InAg3 (No. 59) was studied in PET-OMat-S (machine-learned potential), where its formation energy from the elements equals -0.06 eV atom⁻¹.
Within PBEsol, ZnK4AsP (No. 160) is found to have a formation energy from the elements of -0.40 eV atom⁻¹.
Within PBEsol, VCr2Fe6 (Immm) (remark: doubtful) is found to have a formation energy from the elements of -0.01 eV atom⁻¹.
Ti4Mo3 (Cm) was studied in HSE06 (remark: doubtful: it includes the strain energy of another functional's geometry), where its formation energy from the elements equals -0.05 eV atom⁻¹.
Ru4FeGa5 (P4/mmm) was studied in HSE06 (remark: doubtful: it includes the strain energy of another functional's geometry), where its formation energy from the elements equals -0.35 eV atom⁻¹.
In the lab, Pt3Si (phase not stated) shows a formation enthalpy of -211 kJ/mol (298 K). Within r2SCAN, monoclinic Pt3Si is found to have a formation energy from the elements of -0.53 eV atom⁻¹.
OsCoF6 (No. 148) was studied in r2SCAN (remark: doubtful: the run may have ended in a false, metastable or unconverged electronic or spin state), where its formation energy from the elements equals -1.98 eV atom⁻¹.
MgSnAt4 (C2/m) was studied in r2SCAN+D3(BJ), where its formation energy from the elements equals -0.93 eV atom⁻¹.
AlGaAu2Ba (No. 129) was studied in OFR2 (remark: doubtful: it includes the strain energy of another functional's geometry), where its formation energy from the elements equals -0.62 eV atom⁻¹.
Y4NbN5 (I4) was studied in MS-PBEl (remark: doubtful: it includes the strain energy of another functional's geometry), where its formation energy from the elements equals -1.51 eV atom⁻¹.
Na5BrI4 (I4/mmm) was studied in r2SCAN+SOC (remark: doubtful: it includes the strain energy of another functional's geometry), where its formation energy from the elements equals -1.64 eV atom⁻¹.
Within SevenNet-l3i5 (machine-learned potential), TaNbMo2Co10Al2 (Imm2) is found to have a formation energy from the elements of -0.22 eV atom⁻¹.
Within r2SCAN, SrPt3Si2 (P6/mmm) is found to have a formation energy from the elements of -0.89 eV atom⁻¹.
Within HSE06, NbHf3C2Si2 (No. 156) (remark: doubtful: it includes the strain energy of another functional's geometry) is found to have a formation energy from the elements of -0.80 eV atom⁻¹.
Al6N5P (No. 146) was studied in vdW-DF-cx (remark: doubtful: it includes the strain energy of another functional's geometry), where its formation energy from the elements equals -1.22 eV atom⁻¹.
Within PET-OMAD-S (machine-learned potential), Mg4Si3GeP2As6 (No. 1) is found to have a formation energy from the elements of -0.30 eV atom⁻¹.
Within LDA, Ga2Al3PSb2As2 (C2) (remark: doubtful: it includes the strain energy of another functional's geometry) is found to have a formation energy from the elements of -0.29 eV atom⁻¹.
Zn4Pd3AgBa2 (No. 21) was studied in r2SCAN+SOC (remark: doubtful: it includes the strain energy of another functional's geometry), where its formation energy from the elements equals -0.44 eV atom⁻¹.
Within PBEsol, InHf2B2 (No. 65) is found to have a formation energy from the elements of -0.66 eV atom⁻¹.
Nb4Sc3LuSi4 (No. 107) was studied in r2SCAN, where its formation energy from the elements equals -0.69 eV atom⁻¹.
A sheet of MnGeS4 (C2/m) (1 layer) was studied in rVV10, where its formation energy from the elements equals -0.42 eV atom⁻¹.
Within PBEsol, Sn2Zn2GeO8 (No. 12) is found to have a formation energy from the elements of -1.58 eV atom⁻¹.
Within OFR2, RhLaAsF (No. 129) (remark: doubtful: it includes the strain energy of another functional's geometry) is found to have a formation energy from the elements of -2.10 eV atom⁻¹.
Within SCAN+rVV10, AlGa4InAs5N (No. 143) (remark: doubtful: it includes the strain energy of another functional's geometry) is found to have a formation energy from the elements of -0.34 eV atom⁻¹.
Ga4Ru4CaSr7 (No. 160) was studied in PBEsol, where its formation energy from the elements equals -0.17 eV atom⁻¹.
Within OFR2, PtSeTe (No. 11) (remark: doubtful: it includes the strain energy of another functional's geometry) is found to have a formation energy from the elements of -0.41 eV atom⁻¹.
Within HSE06, NiBi4 (P4/nbm) (remark: doubtful: it includes the strain energy of another functional's geometry) is found to have a formation energy from the elements of 0.05 eV atom⁻¹.
Within r2SCAN, GaInS2Se (No. 8) is found to have a formation energy from the elements of -0.74 eV atom⁻¹.
Y3ZnAl2 (P-3m1) was studied in MACE-MPA-0 (machine-learned potential), where its formation energy from the elements equals -0.41 eV atom⁻¹.
Within PBEsol, quaternary Heusler CoFeCrGe (No. 216) is found to have a formation energy from the elements of -0.11 eV atom⁻¹.
In4IrCa (No. 51) was studied in PBEsol, where its formation energy from the elements equals -0.38 eV atom⁻¹.
Within r2SCAN, rhombohedral double perovskite BiBa2SbO6 is found to have a formation energy from the elements of -2.29 eV atom⁻¹.